Calculated properties

* ZrTaN (zirconium tantalum nitride) [P4/nmm], compare: mixture: LDA against the same mixture relaxed again E(compound) − E(competing-phase mixture) in DFT-LDA 28 meV atom⁻¹
* BaIn2Sb4 (barium indium antimonide) [Pnma], compare: mixture: LDA against the same mixture relaxed again E(compound) − E(competing-phase mixture) in DFT-LDA -6 meV atom⁻¹
* Zr2AlC MAX phase [P6_3/mmc], compare: mixture: LDA against the same mixture relaxed again E(compound) − E(competing-phase mixture) in DFT-LDA 26 meV atom⁻¹